DFT results

1. (11-20)-oriented HgS2Sn surface (P-3m1), 3.6 Å thick film: r2SCAN mean distance to the nearest neighbour 2.624 Å, distance between the film's outermost nuclei 2.553 Å, shortest distance between two atoms 2.412 Å